BN (space group F-43m), Si on B's site next to a vacancy of B, charge 0, spin 1, about Cs symmetry, nucleus: B with 4 N at 1.52 to 1.59 Å, 3.06 Å from the atom with the most spin, mean of 2 alike; HSE06 (remark: in a test radical the isotropic part was over 25% off the all-electron value); isotropic ¹¹B hyperfine coupling a -6.01 MHz; axial ¹¹B hyperfine coupling b (A∥ = a + 2b) 1.27 MHz